Simulation summary

[PBE] ordered ZnS0.5Se0.5 in P3m1, trigonal: compression modulus = 63 GPa
[SevenNet-l3i5 (machine-learned potential)] La5Sn3 in P63/mcm: formation energy per atom = -0.7 eV/atom
[r2SCAN] LiSc2Ga2 intermetallic in P4/mbm, tetragonal, (100)-plane biaxial strain: -1.2%: DOS near EF (about ±0.2 eV) = 0.696 states/eV per atom, energy relative to the unstrained structure = 2.351 meV/atom, mean in-plane normal stress in the tension-positive convention = -1.534 GPa
[PBE] HfZrGeSiO8 in I-4, tetragonal, uniaxially strained by +2.25% along [100], zero transverse strain (remark: doubtful): electron effective mass = 1.52 m0
[PBE0] MoSeTe in P6_3mc, hexagonal: calculated band gap = 1.8 eV
[PBE] MgCd2ZnS4 in Pmmm, at 3 GPa: V/N = 19 A^3/atom
[PBE] CdHg4S5 in I-4m2: lattice parameter a = 4.238 angstrom, c-axis lattice parameter = 29.86 angstrom, mass density = 6.656 g/cc, mean nearest-neighbour distance = 2.590 angstrom
[MACE-MPA-0 (machine-learned potential)] TiSiO4 in P2, monoclinic: Voigt–Reuss–Hill shear modulus = 20.27 GPa, isotropic Young's modulus in the Voigt–Reuss–Hill (VRH) scheme = 45.55 GPa